## (100) Al2Sc3N5 surface in C2/m, no. 12, 17.6 Å thick
MACE-MPA-0 (machine-learned potential) results
surface energy per unit area: 2.43 J/m²

## (010) NiP surface in Pbca, no. 61, 6.9 Å thick
PBEsol results
surface energy per unit area: 1.06 J/m²

## (100) GaIn2P3 surface in Imm2, no. 44, 4.0 Å thick
PW91 results
remark: doubtful: it includes the strain energy of another functional's geometry
surface energy per unit area: 0.54 J/m²

## tetragonal LaC2 in I4/mmm, (001) surface, 13.1 Å film
PET-OMAD-S (machine-learned potential) results
surface energy per unit area: 0.74 J/m²

## (11-20) TaTiC2 surface in R-3m, no. 166, 6.2 Å thick
PBE results
surface energy per unit area: 3.53 J/m²

## (110) BeTe surface in F-43m, no. 216, 17.8 Å thick
PET-OMAD-S (machine-learned potential) results
surface energy per unit area: 0.51 J/m²

## Cs2AgGaF6 in Fm-3m, (110) surface, 12.7 Å film
PBE results
surface energy per unit area: 0.28 J/m²

## (11-20) SnMgSSe surface in R3m, no. 160, 5.9 Å thick
LDA results
surface energy per unit area: 0.53 J/m²

## (100) PbSnSeTe surface in P4/nmm, no. 129, 4.4 Å thick
LDA results
surface energy per unit area: 0.37 J/m²

## (11-20) AlGaNAs surface in R3m, no. 160, 7.2 Å thick
PBEsol results
remark: doubtful: it includes the strain energy of another functional's geometry
surface energy per unit area: 0.40 J/m²

## (100) AlCoPt surface in I4mm, no. 107, 6.9 Å thick
MACE-MPA-0 (machine-learned potential) results
surface energy per unit area: 1.74 J/m²

## (11-20) FeLiN surface in P63mc, no. 186, 8.8 Å thick
PET-OMat-S (machine-learned potential) results
surface energy per unit area: 1.15 J/m²

## (110) NiCoFe2 surface in P4/mmm, no. 123, 4.1 Å thick
revPBE results
remark: doubtful: it includes the strain energy of another functional's geometry
surface energy per unit area: 2.02 J/m²

## rock-salt ZnO in Fm-3m, (110) surface, 7.6 Å film
PBE results
remark: doubtful: it includes the strain energy of another functional's geometry
surface energy per unit area: 1.41 J/m²

## (0001) alpha-Ga2O3 surface, 9.0 Å thick
PBEsol results
surface energy per unit area: 1.11 J/m²

## W3Mo2Si10 in Fmmm, (010) surface, 7.8 Å film
MACE-MPA-0 (machine-learned potential) results
surface energy per unit area: 2.31 J/m²

## (010) Ta2O5 surface in Cmmm, no. 65, 6.5 Å thick
PET-OMat-S (machine-learned potential) results
surface energy per unit area: 0.65 J/m²

## (11-20) CrAuO2 surface in R-3m, no. 166, 7.6 Å thick
PBE results
surface energy per unit area: 1.18 J/m²

## (001) β-MnB surface, 8.1 Å thick
r2SCAN results
remark: doubtful: it includes the strain energy of another functional's geometry
surface energy per unit area: 3.47 J/m²

## In3AsSb2 in Imm2, (100) surface, 4.6 Å film
PET-OMat-S (machine-learned potential) results
surface energy per unit area: 0.31 J/m²

## (110) CoGe surface in Pm-3m, no. 221, 6.1 Å thick
PBEsol results
surface energy per unit area: 0.85 J/m²

## (100) BiLa4Sb surface in I4mm, no. 107, 9.4 Å thick
r2SCAN results
remark: doubtful: it includes the strain energy of another functional's geometry
surface energy per unit area: 0.83 J/m²

## (100) BiSi2TaO8 surface in I-4m2, no. 119, 10.3 Å thick
TPSS results
remark: doubtful: it includes the strain energy of another functional's geometry
surface energy per unit area: 0.46 J/m²

## (0001) CuAu2 surface in P-3m1, no. 164, 6.7 Å thick
EAM (force field) results
surface energy per unit area: 1.17 J/m²